{"formula": "the aqueous conversion of [VO2F2]⁻ (tetrahedral, singlet) to [VO2F2(H2O)]⁻ (trigonal bipyramidal, singlet)", "case": "balanced by liquid water", "xc": "r2SCAN-D4/SMD//B3LYP-D4 with no outer waters", "remark": "not checked against measurements", "standard Gibbs energy change at 25 °C [kJ/mol]": 22.6}
{"formula": "aqueous conversion of [Ti(C6H4O2)2(H2O)2] (distorted octahedral, singlet, ligand bound by 4 phenolic O) to [Ti(C6H4O2)(C6H5O2)(OH)(H2O)2] (octahedral, singlet, ligand bound by 3 phenolic O, protonated at phenolic O)", "case": "balanced by liquid water; ligand, in any protonation state: catecholate", "xc": "ωB97M-V/SMD//B3LYP-D4 with no outer waters", "remark": "not checked against measurements", "standard Gibbs energy change at 25 °C [kJ/mol]": 9.6}